Calculated properties

Crystal	Symmetry	Functional	Result
RbNaLiBr$_3$	C2/m	r2SCAN+rVV10	m$_e$* (4° from c*) 0.37 m₀; effective mass of electrons along the crystallographic b axis 0.39 m₀; electron effective mass along a direction 4° from [100] 0.44 m₀
TiFeGe	P$\bar{6}$2m	DFT (r2SCAN)	avg. Bader vol. (Ti) 10.3 Å³; avg. Bader vol. (Fe) 13.6 Å³; avg. Bader vol. (Ge) 18.3 Å³
Ag$_8$Sn$_3$	C2/m	DFT (r2SCAN)	electronic DOS at the Fermi energy 0.32 per eV per atom
LiYbPb	P-6m2	DFT (r2SCAN)	(ρλ)_max (worst transport axis) 91.8 ×10⁻¹⁶ Ω m²
La2GdMg3Ir2Pd	Amm2	DFT (r2SCAN)	magnetization 0.43 T; P(E$_F$) 7 %
EuAl$_3$(BO$_3$)$_4$	C2	hybrid DFT (HSE06)	calculated lowest direct bandgap 2.98 eV
LiMnTiO$_4$	C2/c	hybrid DFT (HSE06)	calculated lowest direct bandgap 2.88 eV
Cs$_2$CaP$_2$O$_6$	R$\bar{3}$m	DFT (r2SCAN)	E_above_hull 9 meV/atom; cohesive energy E$_c$ 5.10 eV/atom; mass density 4.27 g cm⁻³
WMo$_3$Te$_4$S$_4$	P$\bar{6}$m2	r2SCAN+rVV10	imaginary part of the interband dielectric function at 3 eV 12; imaginary part of the interband dielectric function at 5 eV 13
V2RhPtH	P4/mmm	DFT (r2SCAN)	(ρλ)_max (worst transport axis) 10.2 ×10⁻¹⁶ Ω m²
RbCoPaS$_3$	Cmcm	DFT (r2SCAN)	electronic DOS at the Fermi energy 0.21 per eV per atom
LaY$_{11}$	P6/mmm	DFT (r2SCAN)	average volume per atom 34 Å³ per atom
RbCdRhCl$_6$	P312	r2SCAN+rVV10	chlorine 3p occupation number per atom 5.5; Cl 3p-band center vs. VBM (occupied states) -2.39 eV
Ca2CuF6	P42/mnm	DFT (r2SCAN)	mass density 3.36 g cm⁻³
ThIr5	P6/mmm	DFT (r2SCAN)	electronic DOS at the Fermi energy 0.99 per eV per atom
RaGdF$_5$	C2/c	DFT (r2SCAN)	m$_e$* (DOS) 32 m₀; CB effective density of states at 300 K 4.5e+21 cm⁻³; energy distance to the next-lowest conduction band with the same spin orientation 0.00 eV; energy offset to the CBM of the other spin channel 1.00 eV; effective mass of a hole (m*$_h$) 16 m₀; density of states effective mass of holes 9.4 m₀
Gd2Ru2Ir3B4	Fmmm	DFT (r2SCAN)	electronic DOS at the Fermi energy 0.47 per eV per atom
Hf$_5$TiRu$_4$	P4/mmm	DFT (r2SCAN)	Ti-projected spin moment magnitude from a calculation with spin-orbit coupling 1.17 μ_B
CsNa$_2$NpI$_8$	P2/m	r2SCAN+U	V$_{zz}$ at the Cs nucleus 4.54 ×10²¹ V/m²; EFG asymmetry (Cs) 0.89; Cs quadrupolar coupling magnitude 0.377 MHz; highest Cs NQR frequency 0.074 MHz; V$_{zz}$ at the Na nucleus 0.35 ×10²¹ V/m²; EFG asymmetry (Na) 0.17
Mn$_2$Bi$_3$	R$\bar{3}$c	DFT (r2SCAN)	electronic DOS at the Fermi energy 0.52 per eV per atom
C$_{12}$H$_{14}$Br$_2$CdN$_2$	P2$_1$/c	r2SCAN+rVV10	E_above_hull 147 meV/atom; cohesive energy E$_c$ 4.65 eV/atom; mass density 2.29 g cm⁻³
LaCoGa$_6$	P4/mmm	DFT (r2SCAN)	single-crystal elastic constant C11 157 GPa; single-crystal elastic constant C12 53.2 GPa; single-crystal elastic constant C13 65.2 GPa; single-crystal elastic constant C33 150 GPa; single-crystal elastic constant C44 39.3 GPa; single-crystal elastic constant C66 46.3 GPa
Fr$_2$PdAs$_2$	Cmcm	r2SCAN+rVV10	m$_h$* along c 0.62 m₀; a-axis hole mass m$_h$,a 1.6 m₀; hole effective mass along b 5.9 m₀
Fe$_{14}$GaGe	Cmmm	DFT (r2SCAN)	magnetic moment per atom 2.3 Bohr magnetons per atom
ScAgSn	P$\bar{6}$2m	DFT (r2SCAN)	bare plasma frequency ω$_{pl}$ 1.58 eV; rms band velocity at the Fermi level 3.34 ×10⁵ m/s; figure of merit ρ$_{0λ}$ 67.8 ×10⁻¹⁶ Ω m²; min. plasma freq. 1.32 eV; ω$_p$,max 2.00 eV; ρ$_{0λ}$ along the best axis 44.6 ×10⁻¹⁶ Ω m²
TiAuAl2	P4/mmm	DFT (r2SCAN)	nearest-neighbour Au–Al distance 2.79 Å; nearest-neighbour Ti–Al distance 2.79 Å
NpPtPH	P3m1	DFT (r2SCAN)	unscreened intraband plasma energy 4.12 eV; minimum unscreened plasma energy over polarizations 2.92 eV; lowest plasmon energy 16.63 eV; α$_s$ (opaque sample) 53 %; visible transmittance T$_{vis}$ at a film thickness of 10 nm 40 %; hyperbolic window width 0.00 eV
Ba$_2$Ag$_5$Sn$_3$	Ibam	DFT (r2SCAN)	avg. Bader vol. (Ba) 27.9 Å³; avg. Bader vol. (Ag) 24.4 Å³; avg. Bader vol. (Sn) 28.4 Å³
Zr3Ru4Sn	R-3m	DFT (r2SCAN)	bulk modulus 200 GPa
PbYIO$_6$	P$\bar{3}$1c	DFT (r2SCAN)	nearest-neighbour I–O distance 1.89 Å; nearest-neighbour Y–O distance 2.27 Å; nearest-neighbour Pb–O distance 2.57 Å
KCd$_2$IO$_6$	R3	DFT (r2SCAN)	I quadrupolar coupling magnitude 7.51 MHz; highest I NQR frequency 2.25 MHz
TlScSeS	R3m	r2SCAN+rVV10 shifted to the HSE06 gap	n$_∞$ 2.85; optical dielectric constant 8.12; real part of the complex refractive index at 589 nm 3.16; static electronic birefringence 0.159; birefringence value (Δn) at λ = 589 nm 0.208; direct optical absorption onset E$_{onset}$ at 1 μm⁻¹ 2.93 eV